Calculated properties

tetragonal BaLaMn2S5 (P4/mmm, No. 123)
functional: PBEsol
remark: not the ground state
electronic DOS in a window of about ±0.4 eV centered on the Fermi energy: 0.351 states/eV per atom
spin polarisation near the Fermi level: -10.74 %
maximum atom-resolved spin moment: 3.629 μB

tetragonal MnIr2Al3 (P4/mmm, No. 123), Hg-for-Al substitution (8-fold site), 1/12 substitution
functional: LDA
electronic DOS in a window of about ±0.4 eV centered on the Fermi energy: 0.444 states/eV per atom
spin polarisation near the Fermi level: -26.31 %
total spin moment m_s of the cell: 8.382 μB
maximum atom-resolved spin moment: 2.086 μB

hexagonal NbAu2 (P6/mmm, No. 191), Pt-for-Au substitution, 8.33% Pt-doped
functional: r²SCAN
electronic DOS in a window of about ±0.4 eV centered on the Fermi energy: 0.305 states/eV per atom

orthorhombic Nb5Ir7 (Pmm2, No. 25), Fe-for-Ir substitution (site 5 of 5), 1/14 substitution
functional: HSEsol
electronic DOS in a window of about ±0.4 eV centered on the Fermi energy: 0.622 states/eV per atom
spin polarisation near the Fermi level: -0.72 %
total spin moment m_s of the cell: 4.471 μB
maximum atom-resolved spin moment: 3.277 μB